First-principles data

YIrSi (Pnma), (001) surface, ending in Y over Si by r2SCAN -> surface energy σ 1.80 J/m²
Al3 Ba3 In2 (10-10) surface (P6_3/mmc), terminated by a half-occupied layer of Ba, with 2 Al beneath by r2SCAN -> surface energy σ 0.71 J/m²
B1 Co4 Tb1 (10-11) surface (P6/mmm), terminated by a half-occupied layer of Tb, with Co beneath by r2SCAN -> surface energy σ 2.19 J/m²
Cu1 Rh4 Sc3 (11-20) surface (R-3m), Cu1 Rh4 Sc3-terminated, with Cu1 Rh4 Sc3 beneath by r2SCAN -> surface energy σ 1.82 J/m²